We ran BEEF-vdW on rev-vdW-DF2 geometries on an ordered monolayer of the thiol C12H26S (R-SH → RS* + H*, R = dodecyl, H* on a surface anion) on adsorbate-free hexagonal-phase La2O3(0001) (remark: not checked against measurements; a small difference, which magnifies errors; at one density or more, includes a rearrangement of the surface) and found that its differential reaction energy per molecule from 2.99 to 3.74 molecules/nm² (negative = favorable) is -3.2 eV and its differential reaction energy per molecule from 3.74 to 4.99 molecules/nm² (negative = favorable) is 2.7 eV.